First-principles data

With DFT (r2SCAN), we obtain for HgGaF5 [C2/c] a theoretical density of 6.23 g/cc, a decomposition energy (negative if stable) of 28 meV atom⁻¹ and a cohesive energy of the solid of 3.42 eV/atom.
With DFT (r2SCAN), we obtain for cubic BaInNb2O6 [Fm-3m, #225] a theoretical density of 6.57 g/cc, a decomposition energy (negative if stable) of 137 meV atom⁻¹, a cohesive energy of the solid of 6.11 eV/atom and a DOS(EF) of 0.19 per eV per atom.
Calculations on monoclinic Cu2Ta4O11 [P2_1/c, #14] with r2SCAN+U yield a theoretical density of 8.18 g/cc and a decomposition energy (negative if stable) of 19 meV atom⁻¹.
Experiment gives Dy2S3 (Pnma) a density of 6.55 g/cm³ (orthorhombic). With DFT (r2SCAN), we obtain for orthorhombic Dy2S3 [Pnma, #62] a theoretical density of 6.51 g/cc and a decomposition energy (negative if stable) of 19 meV atom⁻¹.
Calculations on trigonal Mg3Te2I2 [P-3m1, #164] with r2SCAN+rVV10 yield a theoretical density of 4.67 g/cc, a decomposition energy (negative if stable) of 15 meV atom⁻¹ and a cohesive energy of the solid of 3.01 eV/atom.
Calculations on hexagonal Os4BeB7 [P6_3mc, #186] (spin polarization neglected) with DFT (r2SCAN) yield a theoretical density of 12.77 g/cc, a cohesive energy of the solid of 6.83 eV/atom and a DOS(EF) of 0.192 per eV per atom.
With r2SCAN+U, we obtain for delafossite CuCoO2 (spin polarization neglected) a theoretical density of 6.54 g/cc.
In experiments on ZrBeSi (P63/mmc), the density is 4.95 g/cm³ (filled NiAs type, X-ray diffraction). With DFT (r2SCAN), we obtain for hexagonal ZrBeSi [P6_3/mmc, #194] a theoretical density of 4.89 g/cc, a decomposition energy (negative if stable) of -106 meV atom⁻¹ and a DOS(EF) of 0.14 per eV per atom.